First-principles data

compound & system & method & quadrupole coupling eQVzz/h of ¹⁷O [MHz] & net spin on the atom (in its Voronoi cell) [electrons] \\
\hline
alpha-quartz silica & C$_{Si}$–Mg$_{Si}$ center, charge -1, spin 1/2, about C1 symmetry, nucleus: O with 2 Si at 1.61 to 1.62 Å, 2.52 Å from the atom with the most spin & r2SCAN on HSE06 geometries & -4.88 & 0.056 \\